GGA-PBEsol predicts that a neutral C interstitial in Sc5SbTe4 (I4/m) (30-atom cell, from the pure elements) has a ΔEf of 1.95 eV.
HSE06 hybrid DFT gives La at the Hf position (La_Hf) (site 2 of 2) in HfSnO₄ (Pmmm) (1 in 4) (remark: doubtful: the run may have ended in a false, metastable or unconverged electronic or spin state) a calculated maximum gap around the Fermi energy of 3.140 eV, a M_tot per cell of 0.250 μ_B and a maximum spin magnetic moment on a single atom of 0.037 μ_B.
PET-OMat-S (machine-learned potential) gives a neutral Mn-on-Ge antisite defect (Mn_Ge) in Hg2CuTi-type Mn₂CoGe (32-atom cell, from the pure elements) a ΔEf of 0.84 eV.
SG4 gives the Zr₂Ti₃RuN₆(010) surface (C2/m) (9.2 Å film) a near-Fermi-level density of states (DOS, window half-width ≈ 0.2 eV) of 0.719 states/eV per atom.